According to r2SCAN, apatite-type strontium chlorovanadate has a shear modulus of 32.4 GPa, a Young's modulus of 82.9 GPa, a Poisson ratio of 0.28, a density of 4.12 g/cm³, a hydrostatic bulk modulus of 57.3 GPa and a universal anisotropy index of 0.36.